Compound, Space group, Case, Method, Mean atomic volume [Å³/atom]
Cu4Al3, "C2/m, #12", -, r2SCAN, 13
LiGaAsCl, "I212121, #24", -, RPBE, 26
SrMgH4, "Cmc21, #36", at 4 GPa, PBE, 11
ScInO3, "R32, #155", +1% biaxial strain in the (0001) plane, PBEsol, 12
Ba2BiTaO6, "P4/mmm, #123", at 16 GPa, LDA, 14
HfZrCl8, P-1, -1.2% biaxial strain in the (100) plane, PET-MAD-S 1.6+D3(BJ) (machine-learned potential), 27
LaScAl2O6, Imm2, -, MACE-MPA-0 (machine-learned potential), 11
Hf3NiSi4, "Pm, #6", -, PBE, 16